Calculated properties

With PBEsol, we obtain for a Mo_Nb⁰ center in Mo3NbTa2 in #123 (24-atom supercell) a N(E) within ~0.4 eV of E_F of 0.660 states/eV per atom.
Calculations on the Ga2Ni4La2Ca(001) surface in #12 (8.0-Å-thick slab) with r²SCAN yield a N(E) within ~0.2 eV of E_F of 0.587 states/eV per atom.
Calculations on the (11-20) surface of Li2TiN2 in P-3m1 (9.1 Å film) with PBEsol yield an ionization potential of 3.71 eV.
Calculations on a Mo_Y center (12-fold site) in YSi3 in #139 (1 out of 8) with PBEsol yield a N(E) within ~0.4 eV of E_F of 0.440 states/eV per atom.
With PBEsol, we obtain for a v_Au⁰ center (next to 3 In and 6 Sc) in InAuSc in #189 (27-atom supercell) a N(E) within ~0.4 eV of E_F of 0.471 states/eV per atom.
With MACE-MPA-0 (machine-learned potential), we obtain for a Pb_In center in Al3InPAs3 in #25 (1 out of 4) an energy of substitution of 1.09 eV.
Calculations on BiAgBaSe3 in #11 with WC (remark: doubtful: it includes the strain energy of another functional's geometry) yield a formation energy per atom of -0.97 eV per atom.
With HSE06, we obtain for chalcopyrite cadmium tin diphosphide a computed maximum gap around the Fermi energy of 1.170 eV and a computed ε(lowest unoccupied) − ε(highest occupied) of 1.170 eV. As measured, it has a band gap of 1.17 eV (chalcopyrite).
Calculations on Ge substituting for Sb in BaSb2B2O7 in R32 (1 in 8) with HSE06 yield an energy of substitution of 0.51 eV.
Calculations on a sheet of Hf2ZrS3Se3 in P31m (1 layer) with rev-vdW-DF2 yield a computed direct gap E_g,dir of 1.493 eV.
Calculations on ullmannite (nickel antimonide sulfide) with LDA yield a N(E) within ~0.4 eV of E_F of 0.480 states/eV per atom.
With vdW-DF-C09, we obtain for a nanosheet of BiAsSe3 in #160 (1-layer-thick film) a cleavage energy E_cl of 0.44 J/m^2.
Calculations on the Ni2PtCo2(10-11) surface in #166 (8.9-Å-thick slab) with PBEsol yield a magnetization M of 1.06 Bohr magnetons per atom.
Calculations on a sheet of PbMnBr4 in P2/m (3 layers) with HLE16 yield a maximum local spin moment of 4.653 μB.
Calculations on a v_Au⁰ center (site 1 of 4) in Au8Pd3 in #12 (33-atom supercell) with PBEsol yield a N(E) within ~0.4 eV of E_F of 0.352 states/eV per atom.
Calculations on ZnGa2Po3Te in Cm with PBEsol yield a mean atomic volume of 31.6 Å^3/atom.
Calculations on a Si_Ga center (next to 1 P and 3 Sb) in Al2Ga4P3Sb3 in #6 (1 out of 8) with PBEsol (remark: doubtful) yield an energy of substitution of 0.85 eV.
Calculations on the PbMgS2(11-20) surface in #166 (9.7-Å-thick slab) with PBEsol yield an EA of 3.67 eV.
Calculations on BeBaPH in #156 with PBEsol yield a c13 of 37.04 GPa, a c33 of 108.8 GPa, a c44 of 55.36 GPa, a Poisson's ratio from the Hill-averaged bulk and shear moduli of 0.200, a longitudinal sound velocity v_l (polycrystalline) of 5.381 km s⁻¹ and a transverse sound velocity v_t of the polycrystalline aggregate of 3.296 km s⁻¹.
With r²SCAN, we obtain for the GaMnMoC(11-20) surface in #164 (5.9-Å-thick slab) a N(E) within ~0.2 eV of E_F of 0.558 states/eV per atom, a DOS spin polarization near E_F of -8.87 % and a maximum local spin moment of 3.122 μB.
Calculations on an O_P center in a sheet of germanium monophosphide (1 out of 18) with r²SCAN (remark: doubtful) yield a work function φ of 4.73 eV.
Calculations on a v_Au⁰ center in ZnAuRh2Ba4 in #187 (pure-element reservoirs, 32-atom supercell) with PBEsol yield a formation energy of 1.28 eV.
With r²SCAN+rVV10, we obtain for the PtCaAs(11-20) surface in #187 (10.5-Å-thick slab) (remark: doubtful: it includes the strain energy of another functional's geometry) a surface energy γ of 1.24 J/m^2.
With EAM (force field), we obtain for the (11-20) surface of δ-Pd2Al3 in P-3m1 (6.3 Å film) a surface energy γ of 0.98 J/m^2.
With r²SCAN, we obtain for AgSbS3 in #12 a N(E) within ~0.4 eV of E_F of 0.394 states/eV per atom.
With r²SCAN, we obtain for a nanosheet of niobium(IV) telluride in #194 (layer count 2) (remark: doubtful) a work function φ of 5.27 eV.
Calculations on CdSnO3 in Pnma with MACE-MPA-0 (machine-learned potential) yield a mean atomic volume of 12.5 Å^3/atom.
Calculations on TiZrSi2O8 in #8 with optB88-vdW yield a computed maximum gap around the Fermi energy of 3.152 eV and a computed ε(lowest unoccupied) − ε(highest occupied) of 3.152 eV.
With r²SCAN+D3(BJ)-ATM, we obtain for the Pd2TeSe6(11-20) surface in #162 (13.4-Å-thick slab) an EA of 5.00 eV.
Calculations on the Sn4Ni3(10-11) surface in #166 (10.5-Å-thick slab) with LDA yield a work function φ of 4.59 eV.
With PBEsol, we obtain for the RuCr4(100) surface in #87 (6.4-Å-thick slab) a surface energy γ of 3.28 J/m^2.
Calculations on O substituting for F in PtAgF6 in R-3 (1 in 24) with PBEsol yield a N(E) within ~0.4 eV of E_F of 0.697 states/eV per atom.